First-principles data

* Ca-Sn co-doped wurtzite AlN with 25% Ca and 25% Sn on the cation sites, stress-free, one quasi-random Al24Ca12Sn12N48 cell: r2SCAN+rVV10 effective coordination number of N 3.3, average first-shell bond length of N 1.978 angstrom
* amorphous indium gallium oxide with an atomic In:Ga ratio of 1:5, In atom (neighbours O at 2.12, 2.15, 2.16, 2.20, 2.22 and 2.26 Å; nearest metal Ga at 3.09 Å; 4.85 Å from the defect) at an O vacancy holding one H (charge 0; as H on metal; the missing O was bonded to 1 In and 2 Ga; nearest metals Ga at 1.9 Å, In at 2.2 Å, Ga at 2.3 Å, Ga at 3.1 Å and Ga at 3.5 Å): LAK on r2SCAN geometries (remark: a learned potential made the glass; this form is never the stable one in HSE06) integrated s spin density within the atom's PAW sphere 0.003 electrons, p-orbital spin population in the atom's PAW sphere 0.002 electrons, d-orbital spin population in the atom's PAW sphere 0.001 electrons
* the reactant complex of the gas-phase abstraction Rh(EtCp)(cod) + H → Rh(cyclo[C(CH2CH2)CHCHCHCH])(cod) + H2, doublet; cod: 1,5-cyclooctadiene: ωB97M-V//ωB97X-D3(BJ) (remark: not checked against measurements) H(298 K) − ΣH(free reactants, 298 K) -89.9 kJ/mol
* reaction Ti(N(CH3)2)3(Cp)* → Ti(N(CH3)2)3* + (Cp)* on Si-terminated C54-TiSi2(111) precovered with 17.6 Ti per nm², 1.82 nm² cell: RPBE//rev-vdW-DF2 (remark: the program warned about an electronic state; it binds differently on the clean surface) change in apparent activation energy relative to the clean surface, both measured from the gas phase -2.75 eV
* Rh(acac)(COD) + SiCl4 → Rh(COD)Cl + SiCl3OC(CH3)(CHC(CH3)(O)) (gas phase), acac: acetylacetonate, cod: 1,5-cyclooctadiene: transition-state theory with Eckart tunneling on ωB97M-V//ωB97X-D3(BJ) (remark: not checked against measurements) log10 of the high-pressure-limit rate constant (cm³ molecule⁻¹ s⁻¹) at 100 °C -21.1, log10 of the high-pressure-limit rate constant (cm³ molecule⁻¹ s⁻¹) at 200 °C -20.0, log10 of the high-pressure-limit rate constant (cm³ molecule⁻¹ s⁻¹) at 300 °C -19.3, log10 of the high-pressure-limit rate constant (cm³ molecule⁻¹ s⁻¹) at 400 °C -18.7
* the reaction AlH3(N(CH3)3)* → AlH3* + N(CH3)3* on Al-terminated Al3Ti(110) precovered with 10.0 Cl per nm², 1.4 nm² cell: r2SCAN+rVV10//rev-vdW-DF2 (remark: the same calculation in rev-vdW-DF2 missed its lab check on clean surfaces' barriers; the surface itself rearranges; an adsorbed state may be short-lived; it may split as it lands; the layer has a lower arrangement that the search missed; the barrier may be too high, as the path starts above the reactants' lowest state; the saddle has no imaginary mode on a rigid slab; the layer rearranges into a higher form than its reference, and a lower one may exist; may include a further rebuilding of the surface) forward barrier Ea,fwd, referenced to the adsorbed reactant 1.97 eV
* amorphous indium gallium oxide with an atomic In:Ga ratio of 3:1, Ga atom (bonded to 5 O; 2.48 Å from the defect) at interstitial H (charge +1; as a hydroxyl; nearest metals Ga at 2.5 Å, In at 2.6 Å, In at 2.9 Å, In at 3.0 Å and In at 3.1 Å): HSE06 on r2SCAN geometries (remark: such values missed their lab check; a learned potential made the glass) ⁷¹Ga quadrupolar coupling constant C_Q 19.0 MHz
* gaseous TiBr2I2: ωB97X-D3(BJ) magnitude of the dipole moment 0.43 D
* In-Ga-Zn oxide (amorphous, 10:1:1 metal atomic ratio), O atom (bonded to 4 In at 2.07 to 2.34 Å), defect-free, quenched sample 7: HSE06 on r2SCAN geometries (remark: such values missed their lab check; a learned potential made the glass) ¹⁷O quadrupole coupling constant (C_Q) -2.98 MHz
* beta-Ga2O3 (space group #12), substitutional Al on the Ga site (AlGa), charge 0, at a 6-fold site of Ga, Cs symmetry, atom: the defect's Al, with 6 O as neighbours: HSE06 at r2SCAN's lattice Einstein frequency along the stiffest axis (all other atoms fixed) 432 1/cm
* Langmuir–Hinshelwood step Al(CH3)3Cl* + Rh(PF3)2* → Rh(CH3)(PF3)2* + Al(CH3)2Cl* on Rh(100): harmonic transition-state theory on r2SCAN+rVV10//rev-vdW-DF2 (remark: the same calculation in rev-vdW-DF2 missed its lab check on barriers; a bond is so stretched that an adsorbate may be little more than its pieces; only an estimate, as no saddle converged) log10 kb (s⁻¹ per site, unit coverages) at 300 °C -3.1
* oxygen vacancy near the interface of germanium (001) with SiO2, 0.5 Å into the amorphous SiO2 from interface 1, total charge 0, reaction: Si-Ge + H2 → Si-H + H-Ge: r2SCAN (remark: one path at one site in one model; an end point may not be fully relaxed; may include a change elsewhere in the stack; the path dips below its start; the reactants have a lower arrangement; not checked against measurements) initial-state energy relative to the isolated neutral site and gas-phase H2 0.94 eV